Calculated properties

Calculations on the band of the Si-O stretch of OH bonded to Si (mixed with the motion of the slab's own bonds; 4 modes per cell) on SiO2(101) (α-cristobalite) terminated by 2.4 OH and 2.4 trimethylsilyloxy groups per nm² (A_cell = 1.6 nm²) with PBEsol (remark: not checked against measurements; one of several forms of this termination) yield an integrated IR absorption intensity per cell, polarised along the surface normal of 40 km/mol.
Calculations on TiNi2Cu (space group #59) (axes labelled so that a is shorter than b) with r²SCAN + Boltzmann transport (remark: this method missed its lab check) yield an electron-phonon resistivity at 373 K along [100] of 13.5 uOhm cm, a b-axis phonon-limited resistivity at 373 K of 16.1 uOhm cm, a phonon-limited electrical resistivity along c at 373 K of 36.2 uOhm cm and an orientationally averaged phonon-limited resistivity at 373 K of 18.3 uOhm cm.